CaCu₄P₂(001) surface (space group P4₂/mnm), 7.5 Å film / r2SCAN meta-GGA / E_vac − E_F 4.38 eV
TaCo4Al3 (space group I4/mmm), (100) surface, 10.2 Å film / HSE06 hybrid DFT (remark: doubtful) / E_vac − E_F 4.60 eV
Mg₅Ga₂(001) surface (space group C2/c), 11.3 Å film / GGA-PBEsol / E_vac − E_F 3.87 eV
CaRh2GaGe (space group I4mm), (100) surface, 10.4 Å film / r2SCAN meta-GGA / E_vac − E_F 4.08 eV
In₂BSb₃(100) surface (space group I4̄m2), 8.5 Å film / r2SCAN meta-GGA / E_vac − E_F 4.28 eV
Ti₅VRh₆(001) surface (space group Immm), 18.1 Å film / r2SCAN+D3(BJ) / E_vac − E_F 4.37 eV
Au2GaSb (space group I-42d), (110) surface, 8.0 Å film / HISS (remark: doubtful: the cells may differ in a second way, such as a distortion that only some of them made, so their differences needn't come from the stated change) / E_vac − E_F 4.94 eV
Sc7Rh2Se2, (010) film, about 14 Å thick (on the ordered crystal's own axes), with Ru for the outermost Rh / r2SCAN meta-GGA / E_vac − E_F 3.79 eV